Simulation summary

Compound & Space group & System & Theory & Remark & Result \\
\hline
monoclinic HfO2 & P21/c & Mn on Hf's site, charge 0, spin 3/2, about C1 symmetry, nucleus: O with 1 Mn at 1.86 Å and 2 Hf at 2.08 to 2.09 Å, 1.86 Å from the atom with the most spin & HSE06 & - & isotropic ¹⁷O hyperfine coupling a 0.93 MHz; axial ¹⁷O hyperfine coupling b (A∥ = a + 2b) 6.39 MHz; quadrupole coupling eQVzz/h of ¹⁷O -5.57 MHz; field-gradient asymmetry η 0.41; net spin on the atom (in its Voronoi cell) -0.052 electrons; net s spin on the atom (in its PAW sphere) -0.001 electrons \\
quartz (silicon dioxide) & P3221 & (Li_i + v_Si) complex, charge -2, spin 1/2, about C1 symmetry, nucleus: O with 2 Si at 1.61 to 1.64 Å, 2.62 Å from the atom with the most spin & PBEsol on HSE06 geometries & HSE06, which gave the structure, may spread the hole too far & isotropic ¹⁷O hyperfine coupling a -13.4 MHz; axial ¹⁷O hyperfine coupling b (A∥ = a + 2b) -2.88 MHz; quadrupole coupling eQVzz/h of ¹⁷O -5.22 MHz; net spin on the atom (in its Voronoi cell) 0.018 electrons \\
HfZrO4 & Pc & Cu on Hf's site, polar orthorhombic phase, Hf and Zr in alternate (001) planes, charge +1, spin 2, about C1 symmetry, nucleus: O with 1 Cu at 2.04 Å, 1 Zr at 2.38 Å and 1 Hf at 2.39 Å, 2.04 Å from the atom with the most spin, mean of 2 alike & r²SCAN on HSE06 geometries & this charge is never the stable one; a lower, rearranged state exists; in a test radical the isotropic part was over 25% off the all-electron value & isotropic ¹⁷O hyperfine coupling a -35.7 MHz; axial ¹⁷O hyperfine coupling b (A∥ = a + 2b) -27.0 MHz \\
monoclinic gallia & - & point defect Co_Ga, charge +1, spin 1/2, on the Ga site with 6 O at a mean 2.00 Å, about Cs symmetry, nucleus: O with 1 Co at 1.90 Å and 3 Ga at 1.90 to 2.13 Å, 1.9 Å from the atom with the most spin & DD-PBE0 on HSE06 geometries & - & isotropic ¹⁷O hyperfine coupling a 1.32 MHz; axial ¹⁷O hyperfine coupling b (A∥ = a + 2b) 8.17 MHz; quadrupole coupling eQVzz/h of ¹⁷O -4.49 MHz; net spin on the atom (in its Voronoi cell) -0.036 electrons \\
sinoite (disilicon dinitride oxide) & - & point defect Al_Si, charge 0, spin 1/2, about C1 symmetry, nucleus: O with 2 Si at 1.61 to 1.64 Å, 2.64 Å from the atom with the most spin & HSE06 & - & isotropic ¹⁷O hyperfine coupling a -11.9 MHz; axial ¹⁷O hyperfine coupling b (A∥ = a + 2b) -4.72 MHz; quadrupole coupling eQVzz/h of ¹⁷O -5.18 MHz; field-gradient asymmetry η 0.23; net spin on the atom (in its Voronoi cell) 0.025 electrons; net s spin on the atom (in its PAW sphere) 0.002 electrons \\
bixbyite indium sesquioxide & Ia-3 & (O_i + O_i) complex, charge +1, spin 1/2, about C1 symmetry, nucleus: O with 1 O at 1.33 Å and 2 In at 2.20 to 2.31 Å, part of the defect and with the most spin & DD-PBE0 on HSE06 geometries & - & isotropic ¹⁷O hyperfine coupling a -47.5 MHz; axial ¹⁷O hyperfine coupling b (A∥ = a + 2b) -99.7 MHz; quadrupole coupling eQVzz/h of ¹⁷O 14.4 MHz; net spin on the atom (in its Voronoi cell) 0.566 electrons \\
rutile (titania) & - & (v_O + Al_Ti) complex, charge 0, spin 1/2, about C1 symmetry, nucleus: O with 3 Ti at 1.86 to 2.00 Å, 2.0 Å from the atom with the most spin & HSE06 & - & isotropic ¹⁷O hyperfine coupling a 8.28 MHz; axial ¹⁷O hyperfine coupling b (A∥ = a + 2b) -4.21 MHz; net spin on the atom (in its Voronoi cell) 0.015 electrons; net s spin on the atom (in its PAW sphere) -0.001 electrons; net p spin on the atom (in its PAW sphere) -0.013 electrons \\
sapphire (aluminium oxide) & - & point defect N_O, charge +2, spin 1/2, about C1 symmetry, nucleus: O with 1 N at 1.44 Å and 3 Al at 1.86 to 2.15 Å, 1.44 Å from the atom with the most spin & PBEsol on HSE06 geometries & - & isotropic ¹⁷O hyperfine coupling a -2.09 MHz; axial ¹⁷O hyperfine coupling b (A∥ = a + 2b) -13.0 MHz; quadrupole coupling eQVzz/h of ¹⁷O -12.4 MHz; net spin on the atom (in its Voronoi cell) 0.064 electrons \\
tetragonal strontium titanium oxide & I4/mcm & point defect Cu_Ti, charge -2, spin 1/2, about C1 symmetry, nucleus: O with 2 Ti at 1.93 to 2.03 Å and 2 Sr at 2.67 to 2.69 Å, 5.86 Å from the atom with the most spin & PBEsol on HSE06 geometries & some of the distortion may be the host's own & isotropic ¹⁷O hyperfine coupling a -4.73 MHz; axial ¹⁷O hyperfine coupling b (A∥ = a + 2b) -1.38 MHz; quadrupole coupling eQVzz/h of ¹⁷O -0.80 MHz; net spin on the atom (in its Voronoi cell) 0.009 electrons \\
HfSiO4 & I41/amd & vacancy of Si, charge -2, spin 1, about C2 symmetry, nucleus: O with 1 Si at 1.62 Å and 2 Hf at 2.25 to 2.27 Å, 2.22 Å from the atom with the most spin, mean of 2 alike & r²SCAN on HSE06 geometries & this charge is never the stable one; in a test radical the isotropic part was over 25% off the all-electron value & isotropic ¹⁷O hyperfine coupling a -40.5 MHz; axial ¹⁷O hyperfine coupling b (A∥ = a + 2b) -7.36 MHz \\
indium gallium zinc oxide (InGaZnO4) & P2/m & point defect v_In, Ga and Zn ordered in rows, charge 0, spin 1/2, on the In site with 6 O at a mean 2.19 Å, about C1 symmetry, nucleus: O with 1 Ga at 1.87 Å and 2 Zn at 1.95 to 1.97 Å, 3.55 Å from the atom with the most spin & r²SCAN on HSE06 geometries & the state is in doubt; in a test radical the isotropic part was over 25% off the all-electron value & isotropic ¹⁷O hyperfine coupling a -4.88 MHz; axial ¹⁷O hyperfine coupling b (A∥ = a + 2b) -3.30 MHz \\